DFT results

According to SevenNet-0 (machine-learned potential), nitrogen substituting for oxygen (N$_\text{O}$) (next to 1 Nb) in NbZrO$_{4}$F [P222$_{1}$] (1 in 16) has a substitution energy of 4.63 eV. According to MACE-MPA-0 (machine-learned potential), Ba4HfRu3O12 [R-3m] has a shear modulus (VRH average) of 39.54 GPa, an E$_{Hill}$ of 105.8 GPa, an elastic tensor component C$_{11}$ of 175.7 GPa, an elastic tensor component C$_{12}$ of 70.86 GPa, an elastic tensor component C$_{13}$ of 69.65 GPa and an elastic tensor component C$_{33}$ of 208.6 GPa. According to r²SCAN+rVV10, Se$_{8}$TeO$_{3}$ [C2] (remark: doubtful: the cell and its end members may not have kept one structure) has a formation energy referenced to the C2 phases of Se$_{2}$Te and Se$_{2}$O of 53.33 meV/atom. According to DFT (r2SCAN), InPd$_{12}$Sc$_{3}$ [P4/mmm] has an average DOS within approximately ±0.4 eV of the Fermi level of 0.645 states/eV per atom. According to BLYP, germanium substituting for silicon (Ge$_\text{Si}$) in AlNaSi [P4/nmm] (1 in 8) (remark: doubtful: it includes the strain energy of another functional's geometry) has a substitution energy of -0.26 eV. According to DFT (LDA), ordered Mg$_{0.5}$Zn$_{0.5}$SiSbAs [C2] has a ΔH$_{f}$ of -0.04 eV/atom. At the HSEsol level, MoNb$_{4}$SSe$_{9}$ [R3m] shows a largest atomic spin magnetic moment of 0.704 μ_B. According to DFT-PBEsol, a neutral vacant mercury site (Va$_\text{Hg}$) in Cr$_{2}$HgO$_{4}$ [I4$_{1}$/amd] (28-atom cell, from the pure elements) has a formation enthalpy of 0.38 eV.